Simulation summary

tetragonal MgAlIn2 [I-4m2] / PBEsol / elastic stiffness c13: 42.07 GPa / elastic stiffness c33: 68.99 GPa / elastic stiffness c44: 11.88 GPa / Poisson's ratio (Voigt–Reuss–Hill average): 0.379 / longitudinal wave speed c_L in a polycrystal: 3.540 km/s / transverse wave speed c_T in a polycrystalline solid: 1.561 km/s
FrKBr2 [R-3m] / PBEsol / elastic stiffness c13: 11.10 GPa / elastic stiffness c33: 19.80 GPa / elastic stiffness c44: 10.64 GPa / Poisson's ratio (Voigt–Reuss–Hill average): 0.294 / longitudinal wave speed c_L in a polycrystal: 2.281 km/s / transverse wave speed c_T in a polycrystalline solid: 1.232 km/s
tetragonal HfMgAl2 [P4/mmm] / HSE06 / elastic stiffness c13: 55.99 GPa / elastic stiffness c33: 181.6 GPa / elastic stiffness c44: 79.58 GPa / Poisson's ratio (Voigt–Reuss–Hill average): 0.190 / longitudinal wave speed c_L in a polycrystal: 5.692 km/s / transverse wave speed c_T in a polycrystalline solid: 3.521 km/s
In2SeCl4 [I4/mmm] / PBEsol / elastic stiffness c13: 12.80 GPa / elastic stiffness c33: 23.30 GPa / elastic stiffness c44: 5.51 GPa / Poisson's ratio (Voigt–Reuss–Hill average): 0.334 / longitudinal wave speed c_L in a polycrystal: 2.590 km/s / transverse wave speed c_T in a polycrystalline solid: 1.292 km/s
tetragonal ordered RuGa0.5Al0.5 [P4/mmm] / SG4 / elastic stiffness c13: 170.8 GPa / elastic stiffness c33: 337.0 GPa / elastic stiffness c44: 137.6 GPa / Poisson's ratio (Voigt–Reuss–Hill average): 0.286 / longitudinal wave speed c_L in a polycrystal: 6.352 km/s / transverse wave speed c_T in a polycrystalline solid: 3.475 km/s
rhombohedral Cd4Zn3S7 [R3m] / PBEsol / elastic stiffness c13: 46.43 GPa / elastic stiffness c33: 120.8 GPa / elastic stiffness c44: 18.83 GPa / Poisson's ratio (Voigt–Reuss–Hill average): 0.349 / longitudinal wave speed c_L in a polycrystal: 4.555 km/s / transverse wave speed c_T in a polycrystalline solid: 2.191 km/s
hexagonal AuCuAl2O4 [P-6m2] / PBEsol / elastic stiffness c13: 101.4 GPa / elastic stiffness c33: 537.6 GPa / elastic stiffness c44: 36.28 GPa / Poisson's ratio (Voigt–Reuss–Hill average): 0.317 / longitudinal wave speed c_L in a polycrystal: 6.264 km/s / transverse wave speed c_T in a polycrystalline solid: 3.245 km/s
trigonal SrZrP2O8 [P-3] / HSE06 / elastic stiffness c13: 27.84 GPa / elastic stiffness c33: 83.83 GPa / elastic stiffness c44: 43.28 GPa / Poisson's ratio (Voigt–Reuss–Hill average): 0.268 / longitudinal wave speed c_L in a polycrystal: 5.880 km/s / transverse wave speed c_T in a polycrystalline solid: 3.311 km/s
tetragonal ZrTi2Cu [P4/mmm] / PBEsol / elastic stiffness c13: 109.2 GPa / elastic stiffness c33: 141.9 GPa / elastic stiffness c44: 70.17 GPa / Drude plasma energy ħω_p averaged over directions: 3.050 eV / Drude ħω_p (ab-plane component): 3.375 eV / intraband plasma frequency ω_p (E ∥ c): 2.265 eV
Be2SnSiP4 [I-4] / PBEsol / elastic stiffness c13: 58.10 GPa / elastic stiffness c33: 143.8 GPa / elastic stiffness c44: 71.23 GPa / Poisson's ratio (Voigt–Reuss–Hill average): 0.225 / longitudinal wave speed c_L in a polycrystal: 7.030 km/s / transverse wave speed c_T in a polycrystalline solid: 4.187 km/s
rhombohedral KTlPb2Br6 [R3] / rev-vdW-DF2 / elastic stiffness c13: 15.75 GPa / elastic stiffness c33: 14.86 GPa / elastic stiffness c44: 4.05 GPa / Poisson's ratio (Voigt–Reuss–Hill average): 0.409 / longitudinal wave speed c_L in a polycrystal: 2.117 km/s / transverse wave speed c_T in a polycrystalline solid: 0.831 km/s
hexagonal AuAlS2 [P63/mmc] / PBEsol+D3(BJ) / elastic stiffness c13: 59.16 GPa / elastic stiffness c33: 382.5 GPa / elastic stiffness c44: 9.75 GPa / Poisson's ratio (Voigt–Reuss–Hill average): 0.351
rhombohedral Ti2FeB6 [R-3m] / PBEsol / elastic stiffness c13: 117.5 GPa / elastic stiffness c33: 402.4 GPa / elastic stiffness c44: 183.0 GPa / largest single-site spin moment (m_max): 1.865 μB / Poisson's ratio (Voigt–Reuss–Hill average): 0.185 / longitudinal wave speed c_L in a polycrystal: 10.28 km/s
rhombohedral TiSn3C4 [R3m] / PBEsol / elastic stiffness c13: 71.49 GPa / elastic stiffness c33: 268.5 GPa / elastic stiffness c44: 52.83 GPa / Poisson's ratio (Voigt–Reuss–Hill average): 0.287 / longitudinal wave speed c_L in a polycrystal: 6.199 km/s / transverse wave speed c_T in a polycrystalline solid: 3.385 km/s
rhombohedral FrInSe2 [R-3m] / PBEsol / elastic stiffness c13: 24.40 GPa / elastic stiffness c33: 74.07 GPa / elastic stiffness c44: 18.87 GPa / Poisson's ratio (Voigt–Reuss–Hill average): 0.303 / longitudinal wave speed c_L in a polycrystal: 3.016 km/s / transverse wave speed c_T in a polycrystalline solid: 1.603 km/s
Gd2Ru3Pt [R-3m] / r2SCAN (remark: doubtful) / elastic stiffness c13: 101.6 GPa / elastic stiffness c33: 253.4 GPa / elastic stiffness c44: 60.89 GPa / largest single-site spin moment (m_max): 7.256 μB / Poisson's ratio (Voigt–Reuss–Hill average): 0.370 / longitudinal wave speed c_L in a polycrystal: 4.229 km/s
tetragonal ordered GaSb0.2As0.8 [I-4] / LDA / elastic stiffness c13: 49.17 GPa / elastic stiffness c33: 109.9 GPa / elastic stiffness c44: 54.55 GPa / Poisson's ratio (Voigt–Reuss–Hill average): 0.242 / empirical Vickers hardness estimate: 6.507 GPa / longitudinal wave speed c_L in a polycrystal: 4.800 km/s
tetragonal ordered Mg0.5Cd0.5GeP2 [I-4] / PBEsol / elastic stiffness c13: 57.49 GPa / elastic stiffness c33: 89.82 GPa / elastic stiffness c44: 45.95 GPa / Poisson's ratio (Voigt–Reuss–Hill average): 0.296 / longitudinal wave speed c_L in a polycrystal: 5.499 km/s / transverse wave speed c_T in a polycrystalline solid: 2.958 km/s
tetragonal B2NP [P-4m2] / vdW-DF2 / elastic stiffness c13: 90.81 GPa / elastic stiffness c33: 455.5 GPa / elastic stiffness c44: 183.3 GPa / Poisson's ratio (Voigt–Reuss–Hill average): 0.149 / empirical Vickers hardness estimate: 28.58 GPa / longitudinal wave speed c_L in a polycrystal: 12.22 km/s
Ba2MgPd [R3m] / PBEsol / elastic stiffness c13: 7.97 GPa / elastic stiffness c33: 19.41 GPa / elastic stiffness c44: 5.53 GPa / Drude plasma energy ħω_p averaged over directions: 2.448 eV / Drude ħω_p (ab-plane component): 2.545 eV / intraband plasma frequency ω_p (E ∥ c): 2.240 eV
tetragonal TiAuGa2 [P4/mmm] / HSE06 / elastic stiffness c13: 93.03 GPa / elastic stiffness c33: 197.8 GPa / elastic stiffness c44: 51.55 GPa / Poisson's ratio (Voigt–Reuss–Hill average): 0.327 / longitudinal wave speed c_L in a polycrystal: 4.439 km/s / transverse wave speed c_T in a polycrystalline solid: 2.252 km/s
MoSi2-type Au2Al [I4/mmm] / PBEsol / elastic stiffness c13: 142.7 GPa / elastic stiffness c33: 218.9 GPa / elastic stiffness c44: 49.47 GPa / Poisson's ratio (Voigt–Reuss–Hill average): 0.407
MgCd2ZnSe4 [P-42m] / PBEsol / elastic stiffness c13: 46.60 GPa / elastic stiffness c33: 65.92 GPa / elastic stiffness c44: 25.37 GPa / Poisson's ratio (Voigt–Reuss–Hill average): 0.352 / longitudinal wave speed c_L in a polycrystal: 3.918 km/s / transverse wave speed c_T in a polycrystalline solid: 1.873 km/s
ScRhCu2 [I4/mmm] / PBEsol / elastic stiffness c13: 115.7 GPa / elastic stiffness c33: 211.4 GPa / elastic stiffness c44: 89.21 GPa / Drude plasma energy ħω_p averaged over directions: 3.931 eV / Drude ħω_p (ab-plane component): 3.639 eV / intraband plasma frequency ω_p (E ∥ c): 4.457 eV